Computed values

We ran DFT-PBE on Mg₇Ti intermetallic (P6̄m2) (+0.75% biaxial strain in the (0001) plane) and found that its strain along the (0001) plane normal is -0.295 %.

When WMoCSi (P3m1) (-1% biaxial strain in the (0001) plane) is calculated with DFT-PBEsol, the strain along the (0001) plane normal is 0.685 %.

We ran DFT-PBE on TaNbC2 (R-3m) (+3.6% biaxial strain in the (0001) plane) and found that its strain along the (0001) plane normal is -2.497 %.

We ran DFT-PBEsol on 4H-barium ruthenate (-1.5% biaxial strain in the (0001) plane) and found that its strain along the (0001) plane normal is 0.947 %.

We ran DFT-PBEsol on CaHfAs2 (R-3m) (+0.5% biaxial strain in the (0001) plane) and found that its strain along the (0001) plane normal is -0.428 %.

We ran PBE+D3(BJ) on titanium tin sulfide (TiSnS₄) (P3̄m1) (-2.4% biaxial strain in the (0001) plane) and found that its strain along the (0001) plane normal is 1.456 %.

When aluminum gallium oxide (AlGaO₃) (R3c) (+2.4% biaxial strain in the (0001) plane) is calculated with DFT (LDA), the strain along the (0001) plane normal is -1.519 %.

When Au2In3Sb (R3m) (+2% biaxial strain in the (0001) plane) is calculated with DFT-PBEsol, the strain along the (0001) plane normal is -2.531 %.